Calculations on Ga on As's site near the interface of pseudomorphic In0.5Ga0.5As on InP(001) (1.0 Å into the In0.5Ga0.5As from interface 1, at a site bonded to 1 Ga + 3 In) with HSE (remark: one site in one model) yield a total spin moment in charge state -2 of 0.00 Bohr magnetons, a closest-neighbor bond length of the Ga atom, to another Ga, charge state -2 of 2.383 Å and an IAO charge on the gallium atom (q = -2) of -0.52 e.

With HSE, we obtain for V_Ga near the HfO2/GaAs(110) interface (depth 3.3 Å in GaAs from interface 2, the lower (110) GaAs face in contact with HfO2, bonded to 4 As) (remark: one site in one model; a metastable level; a broken-symmetry spin state; this method missed its lab check) a thermodynamic transition level ε(-1/-2) relative to the valence band maximum of amorphous HfO2 of 3.47 eV and a CTL (-1/-2) depth below the a-HfO2 CBM of 2.08 eV.